DFT results

| Crystal | Space group | Case | Method | Result |
|---|---|---|---|---|
| wurtzite-derived Zn2PN3 | - | - | DFT-r2SCAN | electronic permittivity by r2SCAN 5.02 |
| Ga4GeSb2Te | I-42m | carriers: holes | HSE06 with spin-orbit coupling where it matters, at 300 K | density-of-states mass of the holes in HSE06 0.27 mₑ |
| La2ZnPdO6 | P21/c | temperature: 300 | DFT-HSE06 | lattice thermal conductivity in its best direction at 300 K by the Boltzmann equation in HSE06 4.38 W/(m K); mean lattice thermal conductivity with one isotope of each element at 300 K by the Boltzmann equation in HSE06 3.90 W/(m K); share of the heat-carrying phonons' scattering that is by four-phonon collisions at 300 K by the Boltzmann equation in HSE06 5.7 %; free path beyond which half of the heat is carried at 300 K by the Boltzmann equation in HSE06 34.7 nm; lattice thermal conductivity along a at 300 K by the Boltzmann equation in HSE06 4.13 W/(m K); lattice thermal conductivity along b at 300 K by the Boltzmann equation in HSE06 3.27 W/(m K) |
| Y6TeO12 | R-3, no. 148 | - | Boltzmann equation in r²SCAN | share of the lattice thermal conductivity that is tunnelling between modes at 300 K by the Boltzmann equation in r2SCAN 6.61 %; ratio of the lattice thermal conductivity in r2SCAN at 300 K in the best direction to that in the worst 1.3; lattice thermal conductivity in r2SCAN at 300 K in the worst direction 5.83 W/(m K); mean width of the phonons, as a share of their frequency, in r2SCAN at 300 K 1.7 %; mean lattice thermal conductivity at 300 K by the Boltzmann equation in r2SCAN 6.41 W/(m K) |